Calculated properties

Y2HfN2S2 (I4/mmm) / r²SCAN / average electron effective mass 0.27 m₀
Sr4CuO5 (I4/m) / BEEF-vdW / magnetic moment per atom 0.10 Bohr magnetons per atom
MnNi2Co3 (C2/m) / PBEsol / magnetic moment per atom 1.24 Bohr magnetons per atom
Sc2STe2 (R-3m), -1.6% biaxial strain in the (0001) plane / r²SCAN+rVV10 / out-of-plane strain ε_⊥ for the (0001) orientation 0.780 %
In3GaAl2Sb6 (C222) / SevenNet-l3i5 (machine-learned potential) / E_form -0.13 eV/atom
CaSc2HfO6 (P-6m2) / PBEsol / E_form -3.17 eV/atom
SrAg2SnS4 (I222) / MS0 / E_form -0.78 eV/atom
C6H14As4O4Te2 (P-1) / SOGGA11 (remark: doubtful: it includes the strain energy of another functional's geometry) / E_form 0.09 eV/atom
HgCd4S3Se2 (Imm2) / PBEsol / volume 26.3 A^3/atom
Ta2TiWCo8 (P-4m2), at a pressure of 8 GPa / PBEsol / volume 11.6 A^3/atom
CrMn2Co (Fm-3m) / LDA (VWN) (remark: doubtful) / electronic DOS in a window of about ±0.2 eV centered on the Fermi energy 0.420 states/eV per atom / Fermi velocity averaged over the Fermi surface 2.924 10⁵ m/s / spin polarization near the Fermi level 39.34 % / maximum site-projected spin moment 2.721 μB
anatase HfO2 / HSE06@PBE / calculated band gap E_g 6.28 eV [measured: HfO2 (phase not stated): band gap 6.0 eV (gate oxide)]
Ca3InNSb2 (Immm) / MACE-MPA-0 (machine-learned potential) / E_form -0.80 eV/atom
IrRuNi4Al6 (I4mm) / HSEsol / electronic DOS in a window of about ±0.4 eV centered on the Fermi energy 0.234 states/eV per atom
SrNiO3 (P63mc) / PBEsol (remark: without LO-TO splitting) / ω_max(Γ) 671 cm-1
ScSb3Se4Te2 (Cm) / r²SCAN+D3(BJ) / directionally averaged hole effective mass (harmonic mean) 0.517 m₀
Cr6N (P-31m) / RPA@PBEsol (remark: doubtful: it includes the strain energy of another functional's geometry) / E_form 0.02 eV/atom
RuGaF6 (R-3) / r²SCAN-L (remark: doubtful: it includes the strain energy of another functional's geometry) / E_form -2.22 eV/atom
Ag5FBr4 (I4/mmm) / GFN1-xTB (tight binding) / average electron effective mass 0.87 m₀
W2NbS6 (P-6m2) / PET-MAD-S 1.6 (machine-learned potential) (remark: doubtful: it includes the strain energy of another functional's geometry) / E_form -1.02 eV/atom
InB6As7 (R3) / PBEsol+D3 / directionally averaged hole effective mass (harmonic mean) 0.242 m₀
Pt7In (Fm-3m) / MACE-MPA-0 (machine-learned potential) / frequency of the lowest Γ-point optical mode (negative values denote imaginary frequencies) 68.86 cm-1
Na3AuS2 (R32), fixed Ag3AuS2 cell / HSE12s / calculated minimum direct band gap 4.096 eV / directionally averaged hole effective mass (harmonic mean) 1.257 m₀
Y2CoPdC (P4/mmm), (001) biaxial strain, ε = -1% / r²SCAN / unit-cell parameter a 4.918 Å / lattice parameter c 3.580 Å / theoretical density 6.812 g/cm3 / mean nearest-neighbour distance 2.308 Å / minimum first-shell distance around Co 1.790 Å / first-shell Co bond distance (max.) 1.790 Å